DFT results

monoclinic BaWN3 (C2/m, no. 12), P-for-N substitution (next to 1 N), on 1 of 18 sublattice sites by r²SCAN => substitution energy 0.23 eV
orthorhombic ZrCuGe (Pnma, no. 62), Sc-for-Zr substitution, on 1 of 8 sublattice sites by LDA (remark: doubtful: it includes the strain energy of another functional's geometry) => substitution energy -0.10 eV
ilmenite NiTiO3 (R-3, no. 148), Bi-for-Ti substitution, on 1 of 8 sublattice sites by r²SCAN (remark: not the ground state) => substitution energy 8.17 eV
cubic CrFe4Ir (F-43m, no. 216), Rh-for-Ir substitution, on 1 of 4 sublattice sites by HSE => substitution energy -0.03 eV
Ca3AuAl3Ge2 (P31m), Pb substituting for Al, 1 in 9 by LDA (remark: doubtful: it includes the strain energy of another functional's geometry) => substitution energy 0.89 eV
Ba2OsBiO6 (R-3), S substituting for O, 1 in 18 by GGA-PBEsol (remark: not the ground state; doubtful: two programs disagree under PBEsol) => substitution energy 2.40 eV
tetragonal ThCuAsO (P4/nmm, no. 129), Y-for-Th substitution, on 1 of 8 sublattice sites by HSE (remark: doubtful: it includes the strain energy of another functional's geometry) => substitution energy 0.55 eV
tetragonal FePtCu2 (I-4m2, no. 119), Pd-for-Pt substitution, on 1 of 8 sublattice sites by MACE-MPA-0 (machine-learned potential) => substitution energy 0.36 eV
rhombohedral In3Se2S2 (R3m, no. 160), N-for-S substitution (site 1 of 2), on 1 of 8 sublattice sites by GGA-PBEsol => substitution energy 1.33 eV
Ag3NO3Se (R3c), Ge substituting for Se, 1 in 4 by GGA-PBEsol (remark: doubtful) => substitution energy -1.52 eV
monoclinic In2Ga4As5Sb (C2, no. 5), Te-for-As substitution (site 1 of 3), on 1 of 10 sublattice sites by MS-B86bl (remark: doubtful: it includes the strain energy of another functional's geometry) => substitution energy 0.49 eV
tetragonal Pt3CuAl2 (P4/mmm, no. 123), Zn-for-Cu substitution, on 1 of 4 sublattice sites by GGA-PBEsol => substitution energy -0.59 eV
tetragonal Au4Ag (I4/mmm, no. 139), In-for-Ag substitution, on 1 of 5 sublattice sites by r²SCAN (remark: doubtful) => substitution energy -0.37 eV
trigonal HfTiN (P3m1, no. 156), C-for-N substitution, on 1 of 9 sublattice sites by r²SCAN => substitution energy 1.87 eV
L12 VIr3, Co-for-Ir substitution, on 1 of 24 sublattice sites by r²SCAN => substitution energy 0.75 eV
As2O3, Si-for-As substitution (site 2 of 2) in a sheet, on 1 of 8 sublattice sites by r²SCAN => substitution energy -1.56 eV
trigonal Ca3ZnAl3Ge2 (P31m, no. 157), As-for-Ge substitution, on 1 of 6 sublattice sites by HSE => substitution energy -0.78 eV
Mg5Zn (R32), Hg substituting for Zn, 1 in 8 by LDA (remark: doubtful: it includes the strain energy of another functional's geometry) => substitution energy -0.80 eV
monoclinic Y2GaSnGe (P21/m, no. 11), Al-for-Ga substitution, on 1 of 6 sublattice sites by HSE => substitution energy 0.35 eV
Sn5Ge7 (P3), B substituting for Ge (next to 4 Sn), 1 in 21 by r2SCAN+rVV10 => substitution energy 0.76 eV
orthorhombic Ti3AuN (Cmcm, no. 63), P-for-N substitution, on 1 of 6 sublattice sites by r²SCAN => substitution energy 2.65 eV
RbSnBi (P63mc), Pb substituting for Sn, 1 in 8 by SevenNet-l3i5+D3(BJ) (machine-learned potential) => substitution energy 0.11 eV
Cd4Zn3S7 (Imm2), Sb substituting for S (site 4 of 7), 1 in 14 by MACE-MPA-0 (machine-learned potential) => substitution energy 2.28 eV
H6AlO4I (C2/c), Sn substituting for Al, 1 in 4 by GGA-PBEsol => substitution energy 5.53 eV